Computed values

According to PBEsol, Fr2AgGaF6 (space group #225) (+1.5% biaxial strain parallel to (111)) (remark: without LO-TO splitting) has a highest zone-center phonon of 477 cm-1.

At the r2SCAN level, LiVTe2 (space group #194) shows a formation energy of -0.60 eV/atom.